DFT results

rev-vdW-DF2 gives MoO2Cl2 adsorbed on bare Ni(111) (coverage 1.20 per nm², intact) (remark: at best metastable, as a reacted form is lower in r2SCAN+rVV10) a shortest Mo(adsorbate)-Ni(surface) bond length of 2.40 angstrom.